DFT results

When gaseous Sn(allyl)Cl3⁺ (doublet, rearranged, cation of: (allyl)trichlorotin) is calculated with ωB97X-D3(BJ), the shortest Sn–C interatomic distance is 2.308 Å and the shortest Sn–Cl interatomic distance is 2.251 Å.